First-principles data

crystal  functional  remark  result
single Ag adatom at a close-packed step of fcc Co(100)  transition-state theory on RPBE  the same calculation in r2SCAN+rVV10 missed its lab check on barriers; only a scale, as the barrier is under 3 kT  rate per path of hopping along the step's foot (250 °C) 9.4e+10 s⁻¹; rate per path of hopping along the step's foot (400 °C) 1.8e+11 s⁻¹
a single Zn adatom at a close-packed step of Mo(110)  transition-state theory on RPBE with r2SCAN+rVV10's prefactor  the same calculation in r2SCAN+rVV10 missed its lab check on barriers  rate per path of hopping along the step's foot (25 °C) 4.4e+07 s⁻¹; rate per path of hopping along the step's foot (100 °C) 4e+08 s⁻¹; rate per path of hopping along the step's foot (250 °C) 4.9e+09 s⁻¹; rate per path of hopping along the step's foot (400 °C) 2e+10 s⁻¹
Co monomer at an A step (square microfacet) on Ru(0001)  transition-state theory on r2SCAN+rVV10 with PBEsol's prefactor  this method missed its lab check on barriers; the slab's magnetism may be an artefact  rate per path of hopping along the step's foot (25 °C) 14 s⁻¹; rate per path of hopping along the step's foot (100 °C) 3300 s⁻¹; rate per path of hopping along the step's foot (250 °C) 1.6e+06 s⁻¹; rate per path of hopping along the step's foot (400 °C) 4.9e+07 s⁻¹
single rhodium adatom at a close-packed step of Nb(110)  transition-state theory on PBEsol  the same calculation in r2SCAN+rVV10 missed its lab check on barriers  rate per path of hopping along the step's foot (25 °C) 15000 s⁻¹; rate per path of hopping along the step's foot (100 °C) 650000 s⁻¹; rate per path of hopping along the step's foot (250 °C) 4.8e+07 s⁻¹; rate per path of hopping along the step's foot (400 °C) 5.2e+08 s⁻¹
a single Zr adatom at a close-packed step of Ag(100)  transition-state theory on r2SCAN+rVV10  this method missed its lab check on barriers; the adatom is metastable, as it's lower once it enters or rearranges the surface; functionals disagree on its spin  rate per path of hopping along the step's foot (25 °C) 1e+07 s⁻¹; rate per path of hopping along the step's foot (100 °C) 1.2e+08 s⁻¹; rate per path of hopping along the step's foot (250 °C) 2.1e+09 s⁻¹; rate per path of hopping along the step's foot (400 °C) 9.9e+09 s⁻¹
individual Fe adatom at the Au(111) B-step with triangular microfacets  transition-state theory on r2SCAN+rVV10  this method missed its lab check on barriers  rate per path of hopping along the step's foot (25 °C) 310000 s⁻¹; rate per path of hopping along the step's foot (100 °C) 7.9e+06 s⁻¹; rate per path of hopping along the step's foot (250 °C) 3.2e+08 s⁻¹; rate per path of hopping along the step's foot (400 °C) 2.5e+09 s⁻¹